Calculated properties

SevenNet-0 (machine-learned potential) run on Ca3SbIBr2 in P4/mmm finished: elastic constant C44 = 7.36 GPa, Poisson's ratio (Hill average) = 0.325, longitudinal speed of sound in a polycrystal = 3.729 km/s, transverse speed of sound in a polycrystal = 1.900 km/s, elastic Debye temperature = 194.2 K
vdW-DF-cx run on Al2BP3 in P3m1 finished: volume = 17.6 Å³ per atom
r²SCAN run on BaSnBiTaO6 in Cm finished: lowest optical phonon at the zone centre (negative if imaginary) = 72.60 cm⁻¹
DFT-LDA run on WCo2B4 in Immm finished: density of states within about 0.2 eV of the Fermi level = 0.237 states/eV per atom